First-principles data

* Ge2N2O (#36): vdW-DF effective mass of electrons 0.33 m_e